When the (Hf_Al + Si_Al) complex in AlN (charge +1, spin 1/2, about C1 symmetry, nucleus: Al with 4 N at 1.86 to 1.89 Å, 3.18 Å from the atom with the most spin) is calculated with DD-PBE0 on HSE06 geometries (remark: sensitive to the k-mesh), the ²⁷Al CQ is -2.03 MHz and the Voronoi spin population of the atom is 0.015 electrons.
We ran DD-PBE0 on HSE06 geometries on the (Ge_Al + Zr_Al) complex in α-Al2O3 (charge +1, spin 1/2, about C3 symmetry, nucleus: Al with 6 O at 1.82 to 2.03 Å, 3.76 Å from the atom with the most spin, mean of 3 alike) (remark: this charge is never the stable one) and found that its ²⁷Al CQ is 3.82 MHz and its Voronoi spin population of the atom is 0.003 electrons.